Compound & System & Functional & Remark & Result \\
\hline
pristine monoclinic ZrO$_2$($\bar{1}$11) & surface O atom (bonded to W of the adsorbate; 2.3 Å above the adsorbate-free surface's top heavy atom) beside the adsorbed product of the step WF5* → WF4* + F* (earlier: WF6 dissociates at its bond to F), adsorbate coverage of 0.75 per nm² & HSE06 ΔSCF on r²SCAN+rVV10 geometries & its lab check passed, but had no case like this; the product may have lower forms & O 1s binding energy (referenced to the vacuum level of the adsorbate-free surface, calibrated to one measured line) 536.77 eV; O 1s core-level shift with respect to the substrate line 1.59 eV \\
hydroxylated monoclinic HfO2(001), with 7.6 bridging OH per nm² & surface O atom (bonded to Mo of the adsorbate; 4.3 Å above the adsorbate-free surface's top heavy atom) beside reacted MoF6 (split into F5MoO (with O from the slab, on Hf) and F (on Hf)), coverage 0.95 per nm² & PBEsol ΔSCF on r²SCAN+rVV10 geometries & its lab check passed, but had no case like this; other products may be lower; less sure, as electrons probably drifted into a level that the hole pulls down & O 1s binding energy (referenced to the vacuum level of the adsorbate-free surface, calibrated to one measured line) 537.41 eV; O 1s core-level shift with respect to the substrate line 2.01 eV \\
hydroxylated α-Al$_2$O$_3$(0001) surface with 15.3 bridging OH groups per nm² & O atom (in C4H13AlNO; bonded to H and Al; accepting an H bond from O) of the adsorbed product of the step O-AlH2(NEtMe2)* + H2O → O-AlH(OH)(NEtMe2)* + H2 (earlier: AlH3(NEtMe2) binds at O-H and loses H as H2), adsorbate coverage of 0.73 per nm² & PBEsol ΔSCF on r²SCAN+rVV10 geometries & its lab check passed, but had no case like this; the product may have lower forms & O 1s binding energy (referenced to the vacuum level of the adsorbate-free surface, calibrated to one measured line) 534.93 eV; O 1s core-level shift with respect to the substrate line 0.59 eV \\
hydroxylated w-ZnO(0001) with a bridging OH coverage of 5.6 nm⁻² & O atom (in C2H7GaNO; bonded to H and Ga) of the adsorbed product of the step O-Ga(NMe2)2* + H2O → O-Ga(NMe2)(OH)* + HNMe2 (earlier: Ga(NMe2)3 monomer binds at O-H and loses NMe2 as HNMe2), adsorbate coverage of 0.92 per nm² & r²SCAN ΔSCF on r²SCAN+rVV10 geometries & its lab check passed, but had no case like this; the slab has an unscreened polarization field; the slab's own field lowers the top's lines by roughly 0.2 eV against the substrate's; the product may have lower forms & O 1s binding energy (referenced to the vacuum level of the adsorbate-free surface, calibrated to one measured line) 534.37 eV; O 1s core-level shift with respect to the substrate line 1.09 eV; O 1s core-level shift excluding final-state screening, relative to the same line of the substrate -0.67 eV \\
bare (0001)-oriented slab of hexagonal La$_2$O$_3$ & O atom (in OH; bonded to H, and to 3 La of the surface; donating an H bond to O) of reacted H2O2 (split into 2 × OH (on La)), adsorbate coverage of 0.83 per nm² & HSE06 ΔSCF on r²SCAN+rVV10 geometries & its lab check passed, but had no case like this; other products may be lower; a little less sure, as it converged slowly & O 1s binding energy (referenced to the vacuum level of the adsorbate-free surface, calibrated to one measured line) 535.13 eV \\
low-cristobalite SiO$_2$ (101) facet terminated by single silanols at 4.9/nm² & surface O atom (bonded to Si, and to Hf of the adsorbate; 0.3 Å below the adsorbate-free surface's top heavy atom) beside the adsorbed product of the step O-Hf(NEt2)3* + H → O-Hf(NEt2)2* + HNEt2 (earlier: Hf(NEt2)4 binds at O-H and loses NEt2 as HNEt2), adsorbate coverage of 0.61 per nm² & HSE06 ΔSCF on r²SCAN+rVV10 geometries & its lab check passed, but had no case like this; the product may have lower forms & O 1s binding energy (referenced to the vacuum level of the adsorbate-free surface, calibrated to one measured line) 536.31 eV; O 1s core-level shift with respect to the substrate line -1.64 eV \\
(001)-oriented anatase TiO$_2$ after surface hydroxylation (4.7 × 10¹⁴ terminal OH groups/cm²) & O atom (in ClHOTi; bonded to H and Ti; accepting an H bond from O, donating an H bond to O) of the adsorbed product of the step (O)2TiCl2* + H2O → (O)2TiCl(OH)* + HCl (earlier: TiCl4 binds at O-H and loses Cl as HCl, then the grafted group loses Cl as HCl to another O-H), adsorbate coverage of 0.78 per nm² & r²SCAN ΔSCF on r²SCAN+rVV10 geometries & its lab check passed, but had no case like this; the real surface's full reconstruction is left out; the product may have lower forms & O 1s binding energy (referenced to the vacuum level of the adsorbate-free surface, calibrated to one measured line) 536.85 eV; O 1s core-level shift with respect to the substrate line 1.20 eV; O 1s core-level shift excluding final-state screening, relative to the same line of the substrate -0.11 eV; O 1s XPS shift due to final-state effects, measured from the substrate's own peak 1.31 eV \\
pristine bixbyite-type In$_2$O$_3$(111) & surface O atom (bonded to H and 3 In; 0.1 Å above the adsorbate-free surface's top heavy atom) beside reacted H2S (split into SH (on In) and H (on O)), adsorbate coverage of 0.56 per nm² & HSE06 ΔSCF on r²SCAN+rVV10 geometries & its lab check passed, but had no case like this; other products may be lower & O 1s binding energy (referenced to the vacuum level of the adsorbate-free surface, calibrated to one measured line) 536.96 eV; O 1s core-level shift with respect to the substrate line 2.06 eV \\